Computed values

formula	symmetry	theory	result
Au2(Se6)(AsF6)2	P-1	r2SCAN+rVV10	mean electron effective mass 2.00 electron masses
Zr(AsO4)F	C2/m	DFT (r2SCAN)	electrons per atom (filled shells, Zr 4d) 1.6; band centre from the valence band top (filled shells, Zr 4d) -3.52 eV; electrons per atom (filled shells, As 4s) 0.5; band centre from the valence band top (filled shells, As 4s) -8.20 eV; electrons per atom (filled shells, As 4p) 1.1; band centre from the valence band top (filled shells, As 4p) -4.52 eV
C25H35NO4	P1	r2SCAN+rVV10	nearest neighbours (H–O) 0.97 Å; nearest neighbours (C–H) 1.08 Å; nearest neighbours (C–O) 1.21 Å; nearest neighbours (C–N) 1.33 Å; nearest neighbours (C–C) 1.37 Å
C11H15NO2	P2_1	r2SCAN+rVV10	electron mass (along a) 2.4 m_e; electron mass (along b) 3.7 m_e
SrPd2GeSi	I4mm	DFT (r2SCAN)	permittivity at 633 nm (ε1) -6.8; permittivity at 633 nm (ε2) 10
VCr2B4	Immm	DFT (r2SCAN)	log moment slope with log volume 6.66; hydrostatic bulk modulus 223 GPa
SrCa2F7	Cm	r2SCAN shifted to the HSE06 gap	refractive index at long wavelengths 1.64; electronic permittivity 2.68; refractive index at 589 nm 1.74; birefringence at long wavelengths 0.443; birefringence at 589 nm 0.652; onset of direct absorption at 1 per μm 2.89 eV
Ca2NiIr3	R-3m	DFT (r2SCAN)	calculated band gap with spin-orbit coupling 0.00 eV
CaLaPd4	F-43m	DFT (r2SCAN)	electrons per atom (filled shells, La 5d) 2.3; band centre from the Fermi level (filled shells, La 5d) -2.58 eV; electrons per atom (filled shells, La 4f) 0.2; band centre from the Fermi level (filled shells, La 4f) -2.36 eV; electrons per atom (filled shells, Pd 4d) 9.4; band centre from the Fermi level (filled shells, Pd 4d) -2.90 eV
Mg14CoFeO16	Pmmm	r2SCAN+U	energy above hull 10 meV/atom; density 3.93 g/cm³
Li2Sn(OH)6	P2_1/c	DFT (r2SCAN)	hole mass (at 8° from c) 5.3 m_e; hole mass (at 8° from the normal to the bc plane) 7.8 m_e; hole mass (along b) 12 m_e
Ba2CaAlSn2	Ibam	DFT (r2SCAN)	mean Bader charge (Ba) 1.13 e; mean Bader charge (Ca) 1.25 e; mean Bader charge (Al) 0.32 e; mean Bader charge (Sn) -1.92 e
K3NdTm2S6	C2/m	r2SCAN+rVV10	mean Bader charge (K) 0.80 e; mean Bader charge (Nd) 1.96 e; mean Bader charge (Tm) 1.99 e; mean Bader charge (S) -1.39 e
Cu2ZnAlS4	I-42m	DFT (r2SCAN)	elastic constant (C11) 105 GPa; elastic constant (C12) 75.4 GPa; elastic constant (C13) 69.7 GPa; elastic constant (C33) 113 GPa; elastic constant (C44) 44.2 GPa; elastic constant (C66) 40.5 GPa
NbMoRhIr	Pmmm	DFT (r2SCAN)	electrons per atom (filled shells, Nb 4d) 4.1; band centre from the Fermi level (filled shells, Nb 4d) -2.74 eV; electrons per atom (filled shells, Mo 4d) 5.2; band centre from the Fermi level (filled shells, Mo 4d) -2.55 eV; electrons per atom (filled shells, Rh 4d) 8.2; band centre from the Fermi level (filled shells, Rh 4d) -3.00 eV
In3Sn	P4/mmm	DFT (r2SCAN)	states at Fermi level with spin-orbit coupling 0.47 per eV per atom